{"formula": "yttrium iridium gallium silicide (YIr2GaSi)", "sg": "#129", "case": "(100) surface plane, 6.1 Å thick", "xc": "HSE12s", "work function [eV]": 4.29}
{"formula": "Nb4VMn5 intermetallic", "sg": "#123", "case": "(110) surface plane, 4.2 Å thick", "xc": "PBEsol", "remark": "doubtful", "work function [eV]": 4.41}
{"formula": "MgIn4Ga4 intermetallic", "sg": "#139", "case": "(001) surface plane, 7.1 Å thick", "xc": "PBEsol", "work function [eV]": 3.91}
{"formula": "Fe2Co3 intermetallic", "sg": "#166", "case": "(0001) surface plane, 4.0 Å thick", "xc": "r2SCAN", "work function [eV]": 4.07}
{"formula": "cesium vanadium selenide (CsVSe2)", "sg": "#15", "case": "(001) surface plane, 10.6 Å thick", "xc": "vdW-DF-cx", "work function [eV]": 3.45}
{"formula": "rutile VO2", "sg": "P42/mnm", "case": "(110) surface, 6.4 Å film", "xc": "r2SCAN", "work function [eV]": 5.56, "expt.": "VO2 (P21/c): work function 4.81 eV"}
{"formula": "Co3Ni3Cu intermetallic", "sg": "#176", "case": "(10-10) surface plane, 11.3 Å thick", "xc": "r²SCAN+rVV10", "work function [eV]": 4.59}
{"formula": "GaAl5 intermetallic", "sg": "#187", "case": "(11-20) surface plane, 5.7 Å thick", "xc": "HSE06", "remark": "doubtful", "work function [eV]": 4.00}